{"formula": "one Pd atom on free-standing monolayer 1H-NbS2 with two S vacancies, one in each face and as close as they can be", "xc": "rev-vdW-DF2", "remark": "the same calculation in r2SCAN+rVV10 missed its lab check", "binding energy (at its deepest site, against the free atom, positive if bound) [eV]": 4.56, "energy relative to the free atom (at the transition state for passing through) [eV]": -3.20, "energy relative to bulk Pd (at its deepest site) [eV]": -0.54, "energy relative to bulk Pd (at the transition state for passing through) [eV]": 0.82, "energy relative to an adatom on the pristine sheet (at its deepest site) [eV]": -1.26, "energy relative to an adatom on the pristine sheet (at the transition state for passing through) [eV]": 0.11}
{"formula": "single Ga atom on free-standing ML h-BN with an B-rich 5-7 tilt grain boundary (B-B bonds, misorientation 21.8°)", "xc": "rev-vdW-DF2 on r2SCAN+rVV10 geometries", "remark": "the same calculation in r2SCAN+rVV10 missed its lab check", "binding energy (at its deepest site, against the free atom, positive if bound) [eV]": 1.02, "energy relative to the free atom (at the transition state for passing through) [eV]": 3.74, "energy relative to an adatom on the pristine sheet (at its deepest site) [eV]": -0.71, "energy relative to an adatom on the pristine sheet (at the transition state for passing through) [eV]": 4.05}
{"formula": "isolated Rh atom on defective free-standing ML 1H-WS₂ (one V_S, upper S sublayer)", "xc": "r2SCAN+rVV10", "remark": "this method missed its lab check", "binding energy (at its deepest site, against the free atom, positive if bound) [eV]": 4.77, "energy relative to the free atom (at the transition state for passing through) [eV]": 0.88, "energy relative to bulk Rh (at its deepest site) [eV]": 1.01, "energy relative to bulk Rh (at the transition state for passing through) [eV]": 6.67, "energy relative to an adatom on the pristine sheet (at its deepest site) [eV]": -2.10, "energy relative to an adatom on the pristine sheet (at the transition state for passing through) [eV]": 3.55}
{"formula": "cubic Al", "sg": "Fm-3m, cubic", "case": "interstitial-interstitial N–O complex, cell with 108 lattice sites, solute–solute distance 2.75 Å, 1 bridging host atom, N 4-fold and O 4-fold coordinated to Al", "xc": "RPBE on rescaled r2SCAN geometries", "remark": "not checked against measurements; takes r2SCAN's k-mesh correction, which is too large for this functional; the interaction reaches far, so further shells and periodic images may matter", "binding energy (positive if they attract) [eV]": 0.318}
{"formula": "single Fe atom on free-standing monolayer 1H-WS₂ with a single W vacancy", "xc": "RPBE on r2SCAN+rVV10 geometries", "remark": "the same calculation in r2SCAN+rVV10 missed its lab check", "binding energy (at its deepest site, against the free atom, positive if bound) [eV]": 7.44, "energy relative to an adatom on the pristine sheet (at its deepest site) [eV]": -6.23}
{"formula": "one Na atom on free-standing monolayer 1H-TaS2 with O in place of one S of the upper face", "xc": "RPBE on rev-vdW-DF2 geometries", "remark": "the same calculation in r2SCAN+rVV10 missed its lab check", "binding energy (at its deepest site, against the free atom, positive if bound) [eV]": 2.88, "energy relative to the free atom (at the transition state for passing through) [eV]": 1.80, "energy relative to an adatom on the pristine sheet (at its deepest site) [eV]": -0.18, "energy relative to an adatom on the pristine sheet (at the transition state for passing through) [eV]": 4.49}
{"formula": "cubic Cu", "sg": "Fm-3m, cubic", "case": "H_i–P_Cu defect pair, 108-site supercell, pair distance 2.39 Å, no shared host neighbors, H coordinated to 5 Cu", "xc": "PBEsol on rescaled r2SCAN geometries", "remark": "not checked against measurements", "binding energy (positive if they attract) [eV]": -0.302}
{"formula": "one Cu atom on free-standing monolayer InSe with one Se vacancy in the upper face", "xc": "rev-vdW-DF2 on r2SCAN+rVV10 geometries", "remark": "the same calculation in r2SCAN+rVV10 missed its lab check", "binding energy (at its deepest site, against the free atom, positive if bound) [eV]": 2.53, "energy relative to the free atom (at the transition state for passing through) [eV]": -1.55, "energy relative to an adatom on the pristine sheet (at its deepest site) [eV]": -1.11, "energy relative to an adatom on the pristine sheet (at the transition state for passing through) [eV]": -0.13}
{"formula": "single Sn atom on free-standing graphene with a C monovacancy", "xc": "RPBE on r2SCAN+rVV10 geometries", "remark": "the same calculation in r2SCAN+rVV10 missed its lab check", "binding energy (at its deepest site, against the free atom, positive if bound) [eV]": 3.97, "energy relative to the free atom (at the transition state for passing through) [eV]": 0.83, "energy relative to an adatom on the pristine sheet (at its deepest site) [eV]": -4.00, "energy relative to an adatom on the pristine sheet (at the transition state for passing through) [eV]": 0.80}
{"formula": "isolated Ni atom on suspended single-layer h-BN with a V_B defect whose 3 nearest-neighbour atoms are replaced by O", "xc": "r2SCAN+rVV10", "remark": "this method missed its lab check", "binding energy (at its deepest site, against the free atom, positive if bound) [eV]": 0.75, "energy relative to bulk Ni (at its deepest site) [eV]": 4.10, "energy relative to an adatom on the pristine sheet (at its deepest site) [eV]": -0.09}
{"formula": "lone rhodium adatom on suspended monolayer 1H-MoTe₂ with one oxygen dopant replacing an Te atom of the upper face", "xc": "rev-vdW-DF2 on r2SCAN+rVV10 geometries", "remark": "the same calculation in r2SCAN+rVV10 missed its lab check", "binding energy (at its deepest site, against the free atom, positive if bound) [eV]": 3.97, "energy relative to the free atom (at the transition state for passing through) [eV]": -2.87, "energy relative to an adatom on the pristine sheet (at its deepest site) [eV]": -0.60, "energy relative to an adatom on the pristine sheet (at the transition state for passing through) [eV]": 0.51}
{"formula": "single Pt atom on suspended 1H-MoS₂ monolayer with three S-column vacancies surrounding a single ring", "xc": "HSE06+rVV10 on r2SCAN+rVV10 geometries", "remark": "the same calculation in r2SCAN+rVV10 missed its lab check", "binding energy (at its deepest site, against the free atom, positive if bound) [eV]": 6.04, "energy relative to the free atom (at the transition state for passing through) [eV]": -5.22, "energy relative to an adatom on the pristine sheet (at its deepest site) [eV]": -3.15, "energy relative to an adatom on the pristine sheet (at the transition state for passing through) [eV]": -2.34}
{"formula": "one Ir atom on free-standing monolayer 1H-MoS2 with one S vacancy in the upper face, at 6% biaxial tension", "xc": "HSE06+rVV10 on r2SCAN+rVV10 geometries", "remark": "the same calculation in r2SCAN+rVV10 missed its lab check", "binding energy (at its deepest site, against the free atom, positive if bound) [eV]": 5.48, "energy relative to the free atom (at the transition state for passing through) [eV]": -5.22}
{"formula": "cubic Ta", "sg": "Im-3m, cubic", "case": "interstitial-interstitial H–N complex, cell with 108 lattice sites, solute–solute distance 3.74 Å, 1 bridging host atom, H 4-fold and N 6-fold coordinated to Ta", "xc": "r2SCAN meta-GGA", "remark": "not checked against measurements", "binding energy (positive if they attract) [eV]": 0.026}
{"formula": "one Ni adatom on unsupported graphene with a divacancy whose 4 edge carbons are replaced in alternation by N and O", "xc": "RPBE on r2SCAN+rVV10 geometries", "remark": "the same calculation in r2SCAN+rVV10 missed its lab check", "binding energy (at its deepest site, against the free atom, positive if bound) [eV]": 3.02, "energy relative to an adatom on the pristine sheet (at its deepest site) [eV]": -2.26}
{"formula": "one Au atom on a free-standing octahedral (1T) ZrS₂ monolayer missing one S atom from its upper face", "xc": "r2SCAN+rVV10", "remark": "this method missed its lab check", "binding energy (at its deepest site, against the free atom, positive if bound) [eV]": 4.35, "energy relative to the free atom (at the transition state for passing through) [eV]": -1.57, "energy relative to bulk Au (at its deepest site) [eV]": -0.54, "energy relative to bulk Au (at the transition state for passing through) [eV]": 2.24, "energy relative to an adatom on the pristine sheet (at its deepest site) [eV]": -2.72, "energy relative to an adatom on the pristine sheet (at the transition state for passing through) [eV]": 0.06}